DFT results

AlN (aluminum nitride), substitutional B on the Al site adjacent to substitutional Li on the Al site, charge 0, spin 1, about C1 symmetry, nucleus: Al with 4 N at 1.87 to 1.91 Å, 4.73 Å from the atom with the most spin
functional: PBEsol on HSE06 geometries
quadrupole coupling eQVzz/h of ²⁷Al: 4.74 MHz
net spin on the atom (in its Voronoi cell): 0.000 electrons

corundum (alumina), substitutional Zn on the Al site adjacent to an interstitial Cu atom, charge +1, spin 1/2, about C1 symmetry, nucleus: Al with 6 O at 1.83 to 1.97 Å and 1 Cu at 2.28 Å, 2.28 Å from the atom with the most spin
functional: DD-PBE0 on HSE06 geometries
quadrupole coupling eQVzz/h of ²⁷Al: -1.81 MHz
net spin on the atom (in its Voronoi cell): -0.003 electrons